First-principles data

rVV10 gives a neutral Pt vacancy defect (Vac_Pt) (next to 6 Se) in Pt3Se4 (platinum selenide) (R-3m) (28-atom cell) a DOS within ~0.4 eV of EF of 0.509 states/eV per atom.

DFT-HSE06 predicts that intermetallic La2Lu2Co2Sn5 (Cm) has a V/N of 24.1 Å^3/atom.

r2SCAN+rVV10 predicts that Li2MnTeO6 (C2) has a highest spin moment of any atom of 2.616 μB.

DFT-r2SCAN predicts that the (10-10) surface of Au3Ag3Al2 (P-62m) (18.8 Å film) (remark: doubtful: it includes the strain energy of another functional's geometry) has a surface energy γ of 1.08 J/m2.

PBEsol+DMFT gives intermetallic La5FeAg2 (010) (Pbam) (6.1 Å film) a largest long-lived d-shell local moment in the paramagnetic state of 0.092 μB, a largest instantaneous d-electron local moment of 1.709 μB and a quasiparticle mass enhancement of 1.021.

MVS gives intermetallic NbW2Mo4 (110) (Fmmm) (6.4 Å film) a work function φ of 4.02 eV.

SevenNet-l3i5 (machine-learned potential) gives Cl substituting for N (site 2 of 2) in orthorhombic MgSiN2 (Pna21) (1 in 16) an energy of substitution of 4.95 eV.

HISS predicts that Rh5Ge2Si (Pbam) has a DOS within ~0.4 eV of EF of 0.363 states/eV per atom.

SevenNet-0 (machine-learned potential) predicts that intermetallic Ru2CoAl3 (100) (P4/nmm) (6.2 Å film) has a surface energy γ of 2.28 J/m2.

DFT-PBEsol predicts that a neutral Ni antisite on the Pd site (Ni_Pd) (next to 3 Ni and 9 Pd) in intermetallic Pd4Ni (R-3m) (35-atom cell, Pd-rich) has a defect formation energy of -0.01 eV.

DFT-r2SCAN gives a neutral Mg-on-Ca antisite (4-fold site) in Ca4MgAg (P4/mmm) (24-atom cell) a DOS within ~0.4 eV of EF of 0.823 states/eV per atom.

DFT-HSE06 predicts that Tl substituting for In in Ti5In2Bi (I4/mmm) (1 in 8) has an energy of substitution of 0.57 eV.

r2SCAN+rVV10 predicts that ZnNiGaO4 (zinc nickel gallium oxide) (Imma) has a DOS within ~0.4 eV of EF of 0.174 states/eV per atom, an electron spin polarization in an energy window around EF of 99.88 % and a highest spin moment of any atom of 0.913 μB.

HISS gives the (001) surface of AlP (P42/mnm) (11.7 Å film) a valence band maximum below the vacuum level of 6.38 eV.

DFT-PBEsol gives the (11-20) surface of IrCo2Ag (R-3m) (5.3 Å film) a work function φ of 4.65 eV.

HISS predicts that a (110) slab of In2AlAs3 (indium aluminum arsenide) (C222_1) (11.3 Å film) has a CBM depth below vacuum of 3.61 eV.